With LAK on r²SCAN geometries, we obtain for a Ga atom (bonded to 4 O; to 5 O without the defect; 2.38 Å from the defect) at interstitial H (charge +1; as a hydroxyl; nearest metals Ga at 2.4 Å, Zn at 2.5 Å, In at 2.5 Å, Zn at 2.7 Å and In at 2.7 Å) in amorphous In-Ga-Zn-O (In:Ga:Zn = 4:2:3) (remark: such values missed their lab check; a learned potential made the glass) a quadrupole coupling C_Q of ⁷¹Ga of -10.4 MHz.